LuTeCl (space group Pmmn) by r2SCAN+rVV10 → exfoliation energy (E_exf) 11.9 meV/Å², exfoliation energy 48 meV per atom, exfoliation energy from a more stable stacking 12.9 meV/Å²
AsGePSn (space group #156) by r2SCAN+rVV10 → exfoliation energy (E_exf) 28.1 meV/Å², exfoliation energy 97 meV per atom, exfoliation energy E_exf with the layer frozen at its bulk geometry 34.2 meV/Å²
PtSe6Ti2 (space group #12) by r2SCAN+rVV10 → exfoliation energy (E_exf) 19.6 meV/Å², exfoliation energy 71 meV per atom, exfoliation energy from a more stable stacking 20.9 meV/Å²
PtGeS4 (space group C2/m) by r2SCAN+rVV10 → exfoliation energy (E_exf) 19.8 meV/Å², exfoliation energy 69 meV per atom, monolayer IP 6.39 eV
C3H4CuN3S (space group #14) by r2SCAN+rVV10 → exfoliation energy (E_exf) 16.6 meV/Å², exfoliation energy 21 meV per atom, monolayer IP 2.83 eV, monolayer electron affinity 0.40 eV
PtBr (space group R-3m) by r2SCAN+rVV10 → exfoliation energy (E_exf) 19.1 meV/Å², exfoliation energy 56 meV per atom, monolayer IP 5.73 eV
Ba2InO3I (space group P4/nmm) by r2SCAN+rVV10 → exfoliation energy (E_exf) 17.2 meV/Å², exfoliation energy 22 meV per atom, monolayer IP 6.88 eV
NaS4TaTl2 (space group #31) by r2SCAN+rVV10 → exfoliation energy (E_exf) 17.5 meV/Å², exfoliation energy 55 meV per atom, exfoliation energy from a more stable stacking 22.6 meV/Å²
Br8Pb3Sr (space group #166) by r2SCAN+rVV10 → exfoliation energy (E_exf) 10.6 meV/Å², exfoliation energy 62 meV per atom, monolayer IP 7.26 eV
NiCoSe4 (space group P2/m) by r2SCAN+rVV10 → exfoliation energy (E_exf) 35.6 meV/Å², exfoliation energy 128 meV per atom, exfoliation energy E_exf with the layer frozen at its bulk geometry 46.2 meV/Å², monolayer density of states at the Fermi level 0.38 per eV per atom, single-layer work function Φ 5.62 eV
GeSe3TeZr (space group #36) by r2SCAN+rVV10 → exfoliation energy (E_exf) 25.7 meV/Å², exfoliation energy 85 meV per atom, monolayer IP 5.01 eV
cuprous iodide (CuI) (space group #164) by r2SCAN+rVV10 → exfoliation energy (E_exf) 16.3 meV/Å², exfoliation energy 59 meV per atom, monolayer IP 4.92 eV, monolayer electron affinity 2.34 eV
Cl7Nb3Se (space group #156) by r2SCAN+rVV10 → exfoliation energy (E_exf) 14.5 meV/Å², exfoliation energy 53 meV per atom, ΔV_vac across the monolayer 0.60 eV, monolayer thickness between outermost atomic centers 3.49 angstrom, single-layer strain on separation from the parent crystal 0.0 %
Bi2Se5Sr2 (space group #164) by r2SCAN+rVV10 → exfoliation energy (E_exf) 18.1 meV/Å², exfoliation energy 32 meV per atom, monolayer IP 6.49 eV
CNb2Se2 (space group #164) by r2SCAN+rVV10 → exfoliation energy (E_exf) 25.6 meV/Å², exfoliation energy 49 meV per atom, monolayer density of states at the Fermi level 0.18 per eV per atom, single-layer work function Φ 5.27 eV, monolayer thickness between outermost atomic centers 5.90 angstrom
Mg2In2Te5 (space group P-3m1) by r2SCAN+rVV10 → exfoliation energy (E_exf) 15.2 meV/Å², exfoliation energy 28 meV per atom, monolayer IP 4.92 eV